First-principles data

amorphous In2O3, O atom (bonded to 3 In; to 4 In without the defect; 2.84 Å from the defect) at an O vacancy with one H 3.8 Å away (charge -1; as H on metal; the missing O was bonded to 3 In; the metals nearest to the vacant site are In at 1.8 Å, In at 1.9 Å, In at 2.2 Å, In at 3.5 Å and In at 3.5 Å); HSE06 on r2SCAN geometries (remark: such values missed their lab check; a learned potential made the glass; it may ionize in a larger cell; metals trap two of the electrons, and in HSE06 such forms are almost never as stable as charge +1); ¹⁷O quadrupolar coupling constant C_Q 5.23 MHz
Ga2O3 in the amorphous state, Ga atom (bonded to 5 O; to 4 O without the defect; 3.15 Å from the defect) at an O vacancy (charge 0; the missing O was bonded to 3 Ga; nearest metals Ga at 2.1 Å, Ga at 2.1 Å, Ga at 2.3 Å, Ga at 3.0 Å and Ga at 3.2 Å); HSE06 on r2SCAN geometries (remark: such values missed their lab check; a learned potential made the glass); ⁷¹Ga QCC (C_Q) 15.1 MHz
surface reaction WO2Cl2_ad → WOCl2_ad + O_ad on Si-terminated WSi2(112) (tetragonal phase) in the presence of 8.0 coadsorbed Cl per nm², periodic surface cell of 1.24 square nanometres; harmonic transition-state theory on rev-vdW-DF2 (remark: this method missed its lab check on clean surfaces' barriers; the layer has a lower arrangement that the search missed; the surface itself rearranges; the layer rearranges into a higher form than its reference, and a lower one may exist; may include a further rebuilding of the surface; may be too fast, as any rise to the separated fragments isn't counted); base-10 logarithm of the reaction probability per incident gas molecule at 300 °C, if not blocked by the layer -8.2
4H-SiC [P63mc], Sc on Si's site next to interstitial C, 4H polytype, charge 0, spin 1/2, on the quasi-cubic site of Si, about Cs symmetry, nucleus: Sc with 6 C at 2.09 to 2.61 Å, part of the defect, 2.34 Å from the atom with the most spin; r2SCAN on HSE06 geometries (remark: not checked against measurements); ⁴⁵Sc quadrupolar coupling constant CQ -29.7 MHz
melt-quenched amorphous InGaZnO4 (quench rate 270 K/ps), O atom (neighbours Ga at 1.86 Å (which has 4 O), Zn at 2.05 Å (4 O), In at 2.18 Å (6 O), In at 2.36 Å (6 O); 2.58 Å from the defect) at an O vacancy (charge 0; the missing O was bonded to 1 In, 2 Ga and 1 Zn; nearest metals In at 1.2 Å, Ga at 1.7 Å, Ga at 2.3 Å, Zn at 2.6 Å and In at 3.6 Å), broadening of 1 eV, energy axis shifted so the ZnO peak matches experiment; r2SCAN with half a core hole (remark: not checked against measurements; a learned potential made the glass); peak absorption cross section at the oxygen K edge (1st peak out of 3) 1.56 Mb; O K-edge absorption cross section at the 2nd of 3 peaks 0.93 Mb; O K-edge XANES peak cross-section (peak 3 of 3) 0.92 Mb
reactant complex of the gas-phase protolysis NbH3Cp2 + HI → NbH2Cp2I + H2, multiplicity = 1; PBE0-D3(BJ)//ωB97X-D3(BJ) (remark: not checked against measurements); ΔH(298 K) relative to separated reactants -33.1 kJ/mol
amorphous In-Zn-O with In:Zn = 1:2, O atom (neighbours Zn at 1.95 Å (which has 4 O), In at 2.08 Å (4 O), In at 2.19 Å (5 O), Zn at 2.29 Å (5 O); 2.65 Å from the defect) at an O vacancy holding one H (charge -1; as H on metal; the missing O was bonded to 3 In and 2 Zn; nearest metals In at 1.8 Å, Zn at 2.1 Å, In at 2.3 Å, In at 2.8 Å and Zn at 2.9 Å); r2SCAN ΔSCF (remark: not checked against measurements; a learned potential made the glass; it may ionize in a larger cell; metals trap two of the electrons, and in HSE06 such forms are almost never as stable as charge +1; without the cell's charged background, about 0.2 eV higher per unit of positive charge); O 1s XPS binding energy shift vs. the mean over O atoms in the defect-free film 0.43 eV
H migration along the fcc Ag Σ11 (113)[1-10] symmetric tilt GB; r2SCAN meta-GGA (remark: this method missed its lab check); Arrhenius activation energy for diffusion along [1-10], including any point-defect formation term 0.13 eV; Arrhenius activation energy for diffusion along [33-2], including any point-defect formation term 0.19 eV; minimum activation energy over directions, referenced to bulk diffusion -0.05 eV; Qgb − Qv + E_seg (minimum over directions, E_seg < 0 for segregation) -0.14 eV